## porous organosilicate glass (SiCOH) with a CH3:Si ratio of 2:3 (Si27C18O45H54 model), reaction Si-O + H2O → Si-OH + H-O of one molecule with one Si-O bond, cleavage of one 1.63 Å bond chosen for a low-lying product, between an attacked Si bonded to 3 O and 1 C and a leaving O bridging 2 Si at an angle of 160°
rev-vdW-DF2 on r²SCAN+rVV10 geometries results
remark: not checked against measurements; the glass is a bond-switching model
E(pre-reaction complex) − E(empty glass) − E(free molecule): -0.22 eV